* CuMg3Zn2 (Amm2, no. 38): r2SCAN meta-GGA volume per atom 17.6 Å³ per atom
* AlRuAs (P4/nmm): r2SCAN meta-GGA ρλ product along [001] 24.78 10⁻¹⁶ Ω m²
* NaAuSe2 (C2/m, no. 12): HSE06 hybrid DFT (remark: doubtful: it includes the strain energy of another functional's geometry) formation energy from the elements -0.54 eV/atom
* titanium diselenide (P63mc, no. 186): DFT-LDA electronic DOS in a window of about ±0.2 eV centered on the Fermi energy 0.363 states/eV per atom
* ZrTa2AlC2 (P63mc, no. 186): HSE06 hybrid DFT calculated E_gap 0.00 eV
* WPt3 (Pmmm, no. 47): optB86b-vdW (remark: doubtful: it includes the strain energy of another functional's geometry) formation energy from the elements -0.24 eV/atom
* MnTiF6 (Fm-3m), +2% uniaxial strain along [111]: r2SCAN meta-GGA (remark: without LO-TO splitting) highest-frequency Γ mode without LO–TO splitting 638 1/cm
* Ni3AgAu2In6 (R-3, no. 148): vdW-DF3-opt1 electronic DOS in a window of about ±0.4 eV centered on the Fermi energy 0.464 states/eV per atom